La4RhTe3 (space group No. 13) by r2SCAN+rVV10 => product of resistivity and electron mean free path along the least favourable axis 79.2 ×10⁻¹⁶ Ω m², current spin polarization 6 %
TbAu2Si2 (space group No. 139) by r²SCAN => product of resistivity and electron mean free path along the least favourable axis 18.0 ×10⁻¹⁶ Ω m²
BaPd2InGa (space group P4/nmm) by r²SCAN => product of resistivity and electron mean free path along the least favourable axis 35.5 ×10⁻¹⁶ Ω m²
Y2Rh4Cu2B (space group No. 139) by r²SCAN => product of resistivity and electron mean free path along the least favourable axis 33.3 ×10⁻¹⁶ Ω m²
Sc3Co7B2 (space group No. 166) by r²SCAN => product of resistivity and electron mean free path along the least favourable axis 35.0 ×10⁻¹⁶ Ω m²
Sc3CuGa3 (space group No. 12) by r²SCAN => product of resistivity and electron mean free path along the least favourable axis 34.5 ×10⁻¹⁶ Ω m²
CaNiIn (space group No. 62) by r²SCAN => product of resistivity and electron mean free path along the least favourable axis 27.9 ×10⁻¹⁶ Ω m²
V4Mn3Rh (space group P4/mmm) by r²SCAN => product of resistivity and electron mean free path along the least favourable axis 11.7 ×10⁻¹⁶ Ω m², current spin polarization -65 %
Ti4VCo3 (space group No. 47) by r²SCAN => product of resistivity and electron mean free path along the least favourable axis 18.8 ×10⁻¹⁶ Ω m², current spin polarization 27 %
Rh4Ga3Si (space group No. 139) by r²SCAN => product of resistivity and electron mean free path along the least favourable axis 16.2 ×10⁻¹⁶ Ω m²
Ba2Ag5Al5 (space group No. 38) by r²SCAN => product of resistivity and electron mean free path along the least favourable axis 32.1 ×10⁻¹⁶ Ω m²
RbFeIrAs2 (space group No. 119) by r²SCAN => product of resistivity and electron mean free path along the least favourable axis 135 ×10⁻¹⁶ Ω m²